{"compound": "F/W(100) (single adatom)", "method": "r²SCAN+rVV10", "remark": "the slab's magnetism may be an artefact", "shortest interatomic distance to W at the equilibrium adsorption site (lowest in energy) [angstrom]": 2.13, "height above the topmost atom of the clean surface at the most stable adsorption site [angstrom]": 1.69, "Bader charge at the most stable site [e]": -0.74, "absolute Hirshfeld spin moment of the adatom at its most stable site [μ_B]": 0.00}
{"compound": "single P adatom on the adsorbate-free W-terminated WC(0001) face", "method": "r²SCAN+rVV10", "closest W separation at the diffusion saddle point (lowest-barrier hop) [angstrom]": 2.31, "adatom z coordinate at the saddle point of the easiest hop, with the clean surface's topmost atom at z = 0 [angstrom]": 1.86, "Bader charge at the transition state of the lowest-barrier hop [e]": -0.82, "unsigned Hirshfeld spin moment of the adatom in the transition state for the easiest hop [μ_B]": 0.00}